Simulation summary

Compound  Case  Functional  Remark  Result
Si(111):H (1 H per top Si)  etch step (*Si)Si(OH)3 + HCl(g) → *SiH + SiCl(OH)3(g) (HCl breaking the last Si-Si back bond), computational cell spanning 1.15 nm² in the surface plane  HSE06-D3(BJ)//r²SCAN+rVV10 with a ωB97M-V cluster correction  r2SCAN+rVV10 missed its lab check on barriers  energy barrier from the adsorbed reactants to the transition state 1.51 eV; transition-state energy relative to the separated reactants 1.16 eV; activation energy of the reverse reaction starting from the adsorbed products 2.23 eV
α-cristobalite SiO2(101) with 2.4 OSiMe3 and 2.4 OH per nm²  reaction O-H* + SiMe3(NMe2) → O-SiMe3* + HNMe2 (first ligand exchange), cell cross-section 1.63 nm² parallel to the surface  r²SCAN+rVV10  this method missed its lab check on barriers  activation barrier from the adsorbed state 0.55 eV; transition-state energy relative to the separated reactants 0.04 eV; reverse reaction barrier relative to the adsorbed product state 1.12 eV; energetic span δE, max(Ej − Ei) with state j after state i, desorption included 0.55 eV
H-covered Ge(001)-2×1, with its top layer of Si  reaction H* + H* → H2(g) (recombinative desorption) with one atom from each of two neighbouring top atoms that aren't dimerised (SiH-H and SiH-H), cell cross-section 2.56 nm² parallel to the surface  rev-vdW-DF2//r²SCAN+rVV10  r2SCAN+rVV10 missed its lab check on barriers; a lower path may exist  energy barrier 2.56 eV; reverse reaction barrier relative to the adsorbed product state 2.40 eV